Within DFT (r2SCAN), cubic perovskite RbPbF3 (Pm-3m) is found to have an electrons per atom (filled shells, Rb 4p) of 6.0, a band centre from the valence band top (filled shells, Rb 4p) of -11.32 eV, an electrons per atom (filled shells, Pb 6s) of 1.9, a band centre from the valence band top (filled shells, Pb 6s) of -5.88 eV, an electrons per atom (filled shells, Pb 6p) of 0.7 and a band centre from the valence band top (filled shells, Pb 6p) of -4.98 eV.

BiInAu₄ (F4̄3m) was studied in DFT (r2SCAN), where its states at the Fermi level per eV per atom of its element (Au 5d) equals 0.079, its states at the Fermi level per eV per atom of its element (In 5s) equals 0.16, its states at the Fermi level per eV per atom of its element (In 5p) equals 0.29, its states at the Fermi level per eV per atom of its element (Bi 6s) equals 0.043 and its states at the Fermi level per eV per atom of its element (Bi 6p) equals 0.62.

Within r2SCAN+rVV10, Yb₂KCsP₂ (P4mm) is found to have a gap slope with pressure of -28.2 meV/GPa, a computed gap slope with log volume of 0.73 eV, a computed least direct gap slope with log volume of 0.72 eV and a hydrostatic bulk modulus of 25.8 GPa.

Au₉Pt₄Sc₁₁ (Cmmm) was studied in DFT (r2SCAN), where its electrons per atom (filled shells, Sc 3d) equals 1.9, its band centre from the Fermi level (filled shells, Sc 3d) equals -2.56 eV, its electrons per atom (filled shells, Pt 5d) equals 9.0, its band centre from the Fermi level (filled shells, Pt 5d) equals -3.83 eV, its electrons per atom (filled shells, Au 5d) equals 9.6 and its band centre from the Fermi level (filled shells, Au 5d) equals -5.01 eV.

Within r2SCAN + SOC, CuFeCaC (P4/nmm) is found to have a magnetic anisotropy constant of -0.12 MJ/m³ and a magnetic anisotropy energy of -0.043 meV per magnetic atom.

La2MnN4 (Pnma) was studied in DFT (r2SCAN), where its states at the Fermi level per eV per atom of its element (La 5d) equals 0.10, its states at the Fermi level per eV per atom of its element (La 4f) equals 0.042, its states at the Fermi level per eV per atom of its element (Mn 3d) equals 0.80 and its states at the Fermi level per eV per atom of its element (N 2p) equals 0.20.

PtZr₆C₄ (Cmcm) was studied in DFT (r2SCAN), where its states at the Fermi level per eV per atom of its element (Zr 4d) equals 0.37, its states at the Fermi level per eV per atom of its element (Pt 5d) equals 0.18 and its states at the Fermi level per eV per atom of its element (C 2p) equals 0.094.

Within DFT (r2SCAN), In₂AuIrMg₂Li₂ (P4̄m2) is found to have an electrons per atom (filled shells, In 5p) of 3.0 and a band centre from the Fermi level (filled shells, In 5p) of -2.89 eV.

AlGaAu₅ (Imma) was studied in DFT (r2SCAN), where its states at Fermi level with spin-orbit coupling equals 0.34 per eV per atom.

Within DFT (r2SCAN), Pd2Al13 (P-1) is found to have a shear modulus of 48.0 GPa, a Young's modulus of 125 GPa, a Poisson ratio of 0.30, a density of 4.02 g/cm³, a hydrostatic bulk modulus of 107 GPa and a universal anisotropy index of 0.29.

In₄Pd₂MgY (Amm2) was studied in DFT (r2SCAN), where its states at the Fermi level per eV per atom of its element (Y 4d) equals 0.68, its states at the Fermi level per eV per atom of its element (Pd 4d) equals 0.14, its states at the Fermi level per eV per atom of its element (In 5s) equals 0.055 and its states at the Fermi level per eV per atom of its element (In 5p) equals 0.35.

Zr₂Hf₇Sc (Cmmm) was studied in DFT (r2SCAN), where its energy of formation equals 0.1 eV/atom.